crystal  system  functional  remark  result
a-InGaZnO$_{4}$ (low density, 4.75 g/cc)  O atom (bonded to 1 In, 1 Ga and 1 Zn; 2.61 Å from the defect) at an O vacancy holding one H (charge -1; as H on metal; the missing O was bonded to 2 In and 1 Ga; nearest metals Ga at 1.9 Å, In at 2.0 Å, In at 2.2 Å, Zn at 3.3 Å and Zn at 3.4 Å)  DFT-r2SCAN  such values missed their lab check; a learned potential made the glass; the structure isn't a minimum in HSE06; metals trap two of the electrons, and in HSE06 such forms are almost never as stable as charge +1  C_Q(¹⁷O) 5.06 MHz; EFG tensor asymmetry 0.53
amorphous In-Ga-Zn-O (In:Ga:Zn = 2:1:2)  O atom (bonded to 1 Ga and 2 Zn; 3.55 Å from the defect) at an O vacancy (charge 0; the missing O was bonded to 1 In and 2 Ga; nearest metals Ga at 1.2 Å, In at 1.9 Å, Ga at 2.1 Å, Ga at 3.3 Å and Zn at 3.4 Å)  LAK on r²SCAN geometries  such values missed their lab check; a learned potential made the glass; it may ionize in a larger cell  C_Q(¹⁷O) 4.92 MHz